Computed values

According to MS-PBEl, Mn2LaGeSi (I4mm) (+0.5% (001) biaxial strain) has an electronic density of states near the Fermi level (within about 0.2 eV) of 0.615 states/eV per atom, a spin polarisation near the Fermi level of -47.69 %, a maximum local spin moment of 2.378 μ_B, a strain energy per atom of 0.410 meV per atom and a mean in-plane stress σ∥ (positive = tensile) of 1.075 GPa.
At the rev-vdW-DF2 level, anti-CdI2-type CTa2 (at 5 GPa) shows an electronic density of states near the Fermi level (within about 0.2 eV) of 0.234 states/eV per atom and a mean magnitude of the group velocity on the Fermi surface of 4.639 10⁵ m/s.
According to PBEsol, Pt6TiHf3 (Amm2) (-0.5% (001) biaxial strain) has an electronic density of states near the Fermi level (within about 0.2 eV) of 0.514 states/eV per atom, a strain energy per atom of 0.995 meV per atom and a mean in-plane stress σ∥ (positive = tensile) of -1.845 GPa.
According to PBEsol, InNiY (P-62m) ((10-10) biaxial strain, ε∥ = +3%, ε⊥ = 0) has an electronic density of states near the Fermi level (within about 0.2 eV) of 0.832 states/eV per atom and a mean in-plane stress σ∥ (positive = tensile) of 5.479 GPa.
At the PBEsol level, NiCoSi2 (P2_1) (using the CoPtSi2 cell parameters) shows an electronic density of states near the Fermi level (within about 0.2 eV) of 0.499 states/eV per atom.
According to HSE06, ZnSn2PbTe4 (P2/m) has an electronic density of states near the Fermi level (within about 0.2 eV) of 0.101 states/eV per atom.
According to PBEsol, Pd5Ti3 (P4/mmm) (+2.4% [100] uniaxial strain) has an electronic density of states near the Fermi level (within about 0.2 eV) of 0.701 states/eV per atom, a strain energy per atom of 1.077 meV per atom and a uniaxial normal stress (compression negative) of 0.638 GPa.
According to r2SCAN, W2VSi6 (Immm) (at 8 GPa) has an electronic density of states near the Fermi level (within about 0.2 eV) of 0.275 states/eV per atom.